## Cm<sub>6</sub>WO<sub>12</sub> (No. 148)
DFT-r2SCAN results
electron mass (in the ab plane): 8.7 m_e
electron mass (along c): 6.3 m_e

## V4O5F7 (P1)
r2SCAN+U results
electron mass (at 7° from [110]): 2.2 m_e
electron mass (at 9° from [1−10]): 2.5 m_e
electron mass (normal to the ab plane): 14 m_e